First-principles data

At the one-shot HSE06 on r2SCAN+rVV10 orbitals and geometries level, a free-standing (011) film of 8 cation layers cut from monoclinic (P21/c) HfO2 (with 1 HCl taken up on each face per 37 Å² cell) (remark: this method missed its lab check; sensitive to the arrangement of H; the k-mesh can miss a band edge) shows an E_vac − E_VBM(bulk) averaged over both surfaces of 8.71 eV.